{"compound": "3C-silicon carbide", "space_group": "F4̄3m", "system": "C-site I, charge +1, no free-carrier scattering, 1e20 defects/cm³", "method": "PBEsol (partly with r²SCAN force constants) + T-matrix and Boltzmann transport", "remark": "the same calculation in r2SCAN missed its lab check on dopants that give free carriers; the defect's scattering is probably a little low; may not be converged in the phonon mesh; from a small supercell, whose images affect the defect strongly", "lattice thermal conductivity at 300 K (free paths limited by boundaries to 20 nm) [W/(m K)]": 28.6, "lattice thermal conductivity at 300 K (free paths limited by boundaries to 100 nm) [W/(m K)]": 60.5, "lattice thermal conductivity at 300 K (free paths limited by boundaries to 1000 nm) [W/(m K)]": 92.2}